Calculated properties

* zinc-blende InP, Ga$_{\mathrm{i}}$ migration, q = +1: r²SCAN barrier to long-range migration in three dimensions 1.09 eV
* HfSnSi$_2$O$_7$ (C2, no. 5), In on the Sn site (In$_{\mathrm{Sn}}$): r²SCAN with HSE06 band edges free-to-bound emission linewidth at room temperature (hole capture in charge state -1) 0.71 eV